Calculated properties

According to r²SCAN, Ni₇Ir₃ (C2/m, No. 12) has a shear modulus of 107 GPa and a Young's modulus of 281 GPa.
At the r2SCAN+rVV10 level, Cu3HgTe2 (C2/m) shows a shear modulus of 9 GPa and a Young's modulus of 25 GPa.